First-principles data

formula; space group; theory; remark; formation energy [eV per atom]
trigonal B2AlAsSb2; P3m1; PBE; doubtful: it includes the strain energy of another functional's geometry; 0.16
monoclinic Ta5SbAs3; Cm; revPBE; doubtful: it includes the strain energy of another functional's geometry; -0.33